Q: What does PBEsol give for Pt3Pd5Si8 (Pm) (+3.6% shear, axes [001] and [010])?
A: The theoretical band gap is 0.00 eV.

Q: What does HSE06 give for ZnSiO3 (Imm2)?
A: The theoretical band gap is 4.52 eV.

Q: What does HSE06@PBE give for pyrargyrite Ag3SbS3 (R3c) (+1.2% (0001) biaxial strain)?
A: The theoretical band gap is 1.07 eV.
As measured, unstrained Ag3SbS3 (pyrargite, R3c) has an optical gap of 1.93 eV (single crystal, 300 K, absorption edge).

Q: What does r²SCAN give for ordered InGa0.5Al0.5O3 (P-6m2) (-2.25% (0001) biaxial strain)?
A: The theoretical band gap is 2.71 eV.

Q: What does PBE give for Ta2PtNiSi2 (P21/m)?
A: The theoretical band gap is 0.00 eV.

Q: What does HSEsol give for ordered Mg0.75Zn0.25O (Pm-3m)?
A: The theoretical band gap is 4.10 eV.

Task: estimate the PBE0 result for Cs2MnF6 (Fm-3m) (on the lattice of Rb2MnF6).
Answer: theoretical band gap 5.86 eV

Task: estimate the rev-vdW-DF2 result for Sr2Pd2Mg (C2/c).
Answer: theoretical band gap 0.00 eV

Task: estimate the GFN1-xTB (tight binding) result for AlB5N3P3 (Cm) (-1.6% (001) biaxial strain).
Answer: theoretical band gap 0.46 eV

Task: estimate the PBE result for In2GaSb3 (Cmc21).
Answer: theoretical band gap 0.00 eV

Q: What does r²SCAN give for Ge2ZrSnO6 (P4/mmm)?
A: The theoretical band gap is 1.96 eV.

Q: What does HSE06 give for Sn3S4Se2 (P-3m1)?
A: The theoretical band gap is 1.40 eV.

Task: estimate the PBEsol result for InAlSb2 (R3m) (-3% uniaxial strain along [0001], other dimensions held).
Answer: theoretical band gap 0.39 eV

Q: What does PBE give for C3Si (P3m1) (+3.6% shear, axes [0001] and [1-100])?
A: The theoretical band gap is 1.15 eV.

Task: estimate the PBE result for WAl2 (P6_3/mmc).
Answer: theoretical band gap 0.00 eV

Q: What does PBEsol0 give for Ga6AlN2As5 (Cm) (remark: doubtful: the step to a band edge, which was taken from another method's bands, may not hold here)?
A: The theoretical band gap is 0.00 eV.

Task: estimate the HSE06@PBE result for ZrSiC2 (P6_3mc) (-3% (10-10) biaxial strain, out-of-plane dimension fixed) (remark: doubtful: the k-points may have missed a band edge, or a crossing of bands).
Answer: theoretical band gap 1.32 eV

Q: What does PBEsol give for rock-salt HfC (at 10 GPa)?
A: The theoretical band gap is 0.00 eV.

Q: What does PBE give for TiVSi4 (F222) (-1% biaxial strain in the (100) plane)?
A: The theoretical band gap is 0.00 eV.

Q: What does HSEsol give for a two-dimensional (2D) nanosheet of ordered VS1.5Se0.5 (remark: doubtful: the run may have ended in a false, metastable or unconverged electronic or spin state)?
A: The theoretical band gap is 1.00 eV.

Q: What does GW (G0W0@PBE) give for ordered Si0.5Ge0.5 (Pmma)?
A: The theoretical band gap is 0.87 eV.
In experiments on Si0.5Ge0.5 (alloy, amorphous), the optical gap is 1.43 eV (film, hydrogenated a-Si,Ge:H, about 50 at.% Ge, magnetron sputtered, Tauc plot).

Task: estimate the LDA (VWN) result for B1 LaSb.
Answer: theoretical band gap 0.00 eV
When it is measured, the band gap is 0 eV (NaCl type, a metal, no gap).

Task: estimate the LDA result for ordered W0.6Mo0.4 (Fmmm) (-1.2% (100) biaxial strain).
Answer: theoretical band gap 0.00 eV

Q: What does HSE06@PBE give for IrH3 (R-3c)?
A: The theoretical band gap is 1.70 eV.